r²SCAN ΔSCF on r²SCAN+rVV10 geometries predicts that a Hf atom (bonded to 4 I, and to 3 O of the surface) of intact adsorbed HfI4 on surface-hydroxylated (0001) α-Al2O3 (areal density of bridging OH = 15.3 nm⁻²) (coverage 0.73 per nm²) (remark: not checked against measurements; less sure for a transition metal in a compound) has a Hf 4f7/2 core-level shift with respect to Hf bound to 4 I atoms in gaseous HfI4 of -2.06 eV, a Hf 4f7/2 XPS shift due to initial-state effects, relative to Hf with 4 bonded I neighbors in HfI4 vapor of -1.32 eV and a core-hole screening part of the Hf 4f7/2 CLS relative to Hf coordinated to 4 I in an isolated HfI4 molecule of -0.74 eV.

rev-vdW-DF2 gives a layer of adsorbed CH3CH(CH3)O on Si-terminated C49 TiSi2(021) (lattice parameters a < c < b) (1.36 nm² cell) (remark: not checked against measurements; a forced packing, past saturation; lies above a mixture of thinner and denser layers in rev-vdW-DF2) an adlayer energy of formation normalized per adsorbate, 6.6 adsorbates per nm², reference gases CH4, H2O and H2 of 1.70 eV.

binary-encounter-Bethe (BEB) theory on Hartree-Fock orbitals with an ωB97M-V threshold predicts that gaseous GeH2(py) (name: dihydrido(pyridine)germanium) (remark: not checked against measurements) has a peak electron-impact total ionization cross section (TICS) of 16.6 Å² and an electron energy at the ionization cross section maximum of 67 eV.

PBEsol ΔSCF on r²SCAN+rVV10 geometries gives an O atom (in C8H11O2Si; bonded to C and Si; one of 2 alike) of the adsorbed product of the step N-H* + SiPh(OMe)3 → N-SiPh(OMe)2* + MeOH on β-Si3N4(0001) with 6.0 NH2 and 6.0 NH per nm² (coverage 0.67 per nm²) (remark: not checked against measurements; the product may have lower forms) a core-level O 1s binding-energy shift (relative to O bonded to C and Si in gaseous SiPh(OMe)3) of -1.41 eV.